{"compound": "tetragonal ordered In0.5Al0.5P", "space_group": "#115", "method": "HSE06 hybrid DFT", "calculated band-gap energy [eV]": 2.3, "measured": "In0.5Al0.5P (alloy, F-43m): smallest direct gap = 2.61 eV (film, 6e+17 carriers per cm³, p-type cladding layer in laser structure, photoreflectance)"}
{"compound": "monoclinic Ag2HgGeTe2Se2", "space_group": "#5", "method": "HSE06 hybrid DFT", "calculated band-gap energy [eV]": 0.6}
{"compound": "tetragonal Ag2MgGeS4", "space_group": "#82", "method": "HSE06 hybrid DFT", "calculated band-gap energy [eV]": 2.5}
{"compound": "MgHgS2", "space_group": "P-4m2", "method": "DD-r²SCANH with spin-orbit coupling", "calculated band-gap energy [eV]": 2.5}
{"compound": "monoclinic AgCuAl2Te2Se2", "space_group": "#5", "method": "HSE06 hybrid DFT", "calculated band-gap energy [eV]": 1.9}
{"compound": "orthorhombic CdZn4Te4S", "space_group": "#44", "method": "DD-RSH-CAM with spin-orbit coupling", "calculated band-gap energy [eV]": 2.2}
{"compound": "Sr3Cu4Zn4", "space_group": "Immm", "method": "r²SCAN+rVV10", "calculated band-gap energy [eV]": 0.0}
{"compound": "orthorhombic Mg2ZnS3", "space_group": "#43", "method": "G0W0 with spin-orbit coupling", "calculated band-gap energy [eV]": 4.8}